Computed values

α-quartz SiO2(0001) covered with geminal silanols at a density of 9.7 nm⁻², band of the O-H stretch of hydrogen-bonded OH bonded to Si (the lower in wavenumber of 2 such; 4 modes per cell) at the reacting site before the step O-H* + HfCl4 → O-HfCl3* + HCl, computational cell 1.4 nm² in area; r2SCAN+rVV10 (remark: such values missed their lab check in r2SCAN+rVV10); harmonic wavenumber of the band's lowest mode 3418 cm-1; harmonic wavenumber of the band's highest mode 3445 cm-1